| formula | symmetry | case | expt. | theory | remark | surface energy [J/m²] |
|---|---|---|---|---|---|---|
| AuAg | Pmma | (001) surface, 10.0 Å film | - | r2SCAN | - | 0.90 |
| monoclinic Ag₂HgGeS₃Se | Cm | (010) slab, film thickness 7.9 Å | - | PET-OMat-S (machine-learned potential) | - | 0.21 |
| Fe4CoPt2Ni | P4mm | (110) surface, 5.7 Å film | - | HSE06 | doubtful: it includes the strain energy of another functional's geometry | 2.11 |
| Mg4Pt2GaGe | P-6m2 | (11-20) surface, 6.5 Å film | - | r2SCAN | - | 1.14 |
| B2 YAl | - | (110) slab, film thickness 12.6 Å | - | r2SCAN | - | 1.17 |
| tetragonal Ag₂AlBO₄ | I4̄ | (100) slab, film thickness 12.0 Å | - | optPBE-vdW | doubtful: it includes the strain energy of another functional's geometry | 1.46 |
| NaBa2O6I | Fm-3m | (110) surface, 11.7 Å film | - | PBEsol+D3 | doubtful: it includes the strain energy of another functional's geometry | 1.09 |
| tetragonal Co₄CuGa₅ | P4/mmm | (110) slab, film thickness 4.0 Å | - | HSE06 | doubtful: it includes the strain energy of another functional's geometry | 0.72 |
| tetragonal ordered Zr₀.₈Ti₀.₂N | I4/m | (110) slab, film thickness 20.1 Å | - | HSE06 | doubtful: it includes the strain energy of another functional's geometry | 2.29 |
| tetragonal lithium zinc phosphate | I4̄ | (100) slab, film thickness 9.5 Å | - | PBEsol | - | 0.65 |
| Sr2SbSnP | P21/m | (010) surface, 17.6 Å film | - | optB88-vdW | doubtful: it includes the strain energy of another functional's geometry | 0.68 |
| tetragonal Zr₂N | I4₁/amd | (001) slab, film thickness 9.5 Å | - | PET-OMat-S (machine-learned potential) | - | 1.60 |
| hexagonal MoPt₅ | P6̄2m | (101̄0) slab, film thickness 16.6 Å | - | MEAM (force field) | - | 2.31 |
| trigonal Cd₂ZnSe₃ | P3m1 | (112̄0) slab, film thickness 6.3 Å | - | MACE-MPA-0 (machine-learned potential) | - | 0.27 |
| tetragonal Rh₂Pd | I4/mmm | (100) slab, film thickness 6.7 Å | - | SOGGA | doubtful: it includes the strain energy of another functional's geometry | 2.68 |
| Pt5Ni4 | I4/mmm | (110) surface, 17.0 Å film | - | PET-OMat-S (machine-learned potential) | - | 1.97 |
| cubic ordered Mg₂Si₀.₂₅Sn₀.₇₅ | Pm3̄m | (111) slab, film thickness 11.5 Å | - | r2SCAN+D3(BJ)-ATM+SOC | - | 0.65 |
| Ca2LaZn3 | P4/mmm | (110) surface, 10.2 Å film | - | WC | doubtful: it includes the strain energy of another functional's geometry | 0.95 |
| tetragonal Ti₃FeIr₂ | P4/mmm | (101) slab, film thickness 8.4 Å | - | r2SCAN | - | 2.73 |
| tetragonal Rh₃In | I4/mmm | (100) slab, film thickness 5.9 Å | - | PET-OMat-S (machine-learned potential) | - | 1.76 |
| trigonal LaVN₂ | P3₁21 | (101̄0) slab, film thickness 16.0 Å | - | LDA | doubtful: it includes the strain energy of another functional's geometry | 1.83 |
| tetragonal TiNi₄P₂ | P4₂/mnm | (001) slab, film thickness 5.3 Å | - | HISS | doubtful: it includes the strain energy of another functional's geometry | 2.14 |
| tetragonal Au₄Cu | I4/m | (100) slab, film thickness 12.8 Å | Cu0.2Au0.8 (alloy): mean surface energy 1.14 J/m² (1123 K) | vdW-DF-cx | doubtful: it includes the strain energy of another functional's geometry | 1.76 |
| orthorhombic Mn₃Ga₂Al | Cmmm | (100) slab, film thickness 7.6 Å | - | PBEsol | - | 1.90 |